DFT results

- VN in P-6m2, Pt migration by the vacancy mechanism, on V's site, paired with a vacancy of V, rich limits set by the pure elements or spontaneous vacancies, ignoring other compounds: RPBE on r2SCAN geometries (remark: the same calculation in r2SCAN missed its lab check; a structure wasn't relaxed in its final electronic state; diffusion in real samples may be far faster) diffusion activation energy at the equilibrium vacancy concentration under V-rich conditions 5.96 eV, diffusion activation energy at the equilibrium vacancy concentration under N-rich conditions 4.02 eV
- trinickel silicide (Ni₃Si) in Pm3̄m, vacancy-mediated Hf diffusion, starting from Hf on Ni's site and a vacancy of Ni, whose lowest pair has Hf moved to Si's site, rich limits set by the pure elements or spontaneous vacancies, ignoring other compounds: RPBE on r2SCAN geometries (remark: the same calculation in r2SCAN missed its lab check; an upper bound; diffusion in real samples may be far faster) diffusion activation energy at the equilibrium vacancy concentration under Ni-rich conditions 1.97 eV, diffusion activation energy at the equilibrium vacancy concentration under Si-rich conditions 1.40 eV